Simulation summary

We ran vdW-DF-cx on the NbTi (110) surface (space group P4/mmm) (d_slab = 14.5 Å) (remark: doubtful: it includes the strain energy of another functional's geometry) and found that its γ_surf is 2.32 J m-2.
We ran PET-OMat-S (machine-learned potential) on AgCu3P4Se4 (space group Pm) and found that its Hill shear modulus is 22.54 GPa, its VRH Young's modulus is 60.45 GPa, its largest normal-mode wavenumber at the simulation cell's Brillouin-zone center is 397.8 cm^-1, its mixing enthalpy with respect to Pnma CuPSe and Pnma AgPSe is 9.112 meV atom⁻¹, its Voigt-Reuss-Hill Poisson ratio ν_VRH is 0.341 and its vL (polycrystal) is 4.347 km s⁻¹.
When lead substituting for silver (12-fold site) in Al4Ag8Y (space group C2/m) (1 out of 16) is calculated with HSE06, the substitution energy E_sub is 1.01 eV.
We ran PBEsol+D3 on cadmium substituting for gallium (site 2 of 2) in beta-Ga2Se3 (1 out of 20) (remark: doubtful: it includes the strain energy of another functional's geometry) and found that its substitution energy E_sub is 0.87 eV.